DFT results

am-HfO2 with a surface OH concentration of 6.7 per nm², surface Hf atom (bonded to 6 O, and to O of the adsorbate; 3.2 Å below the adsorbate-free surface's top heavy atom) beside reacted MeSO3H (split into CH3O3S (on Hf) and H (on O)), coverage 0.84 per nm² by r²SCAN+rVV10 (remark: one small patch, and a learned potential made the glass; other products may be lower) => distance from Hf to its nearest bonded O neighbour 2.04 Å, longest Hf-O bond distance 2.33 Å, bond length between surface Hf and adsorbate O 2.30 Å